First-principles data

Formula; Space group; System; Functional; DOS within ~0.2 eV of EF [states/eV per atom]
(1 1 0) Mg2LaPd surface; Cmcm, #63; 11.9 Å thick film; HSE06; 0.619